- AlCdZr2(102) surface (P4/mmm): r2SCAN surface energy γ 1.60 J/m^2
- ScBa2SbO6 (Fm-3m): r2SCAN+rVV10 total magnetic moment per atom 0.00 μ_B/atom
- Sc2GaTe (C2/m): HSE06 calculated electronic band gap 0.00 eV
- InMg2CuS4 (Pmn2_1): HSE06 calculated electronic band gap 2.44 eV
- Cu2MgO4 (I41/amd): HSE06 calculated electronic band gap 2.45 eV
- Ti13O22(112) surface (Cmce): r2SCAN surface energy γ 1.03 J/m^2
- ilmenite-type VCuO3(0001) surface (R-3), slab: large: the study of adsorption in HSE06 (starting from r2SCAN's structures) adsorption energy E_ads of H2O calculated with the HSE06 hybrid functional -0.58 eV, adsorption energy E_ads of NH3 calculated with the HSE06 hybrid functional -0.97 eV, HSE06 adsorption energy difference (H2O minus NH3) 0.39 eV
- ZnLa5Te4 (I4/m): r2SCAN+rVV10 D_calc 6.36 g cm⁻³, energy relative to the most stable decomposition products 11 meV atom⁻¹, cohesive energy of the solid 4.81 eV atom⁻¹, density of states at the Fermi level 0.49 per eV per atom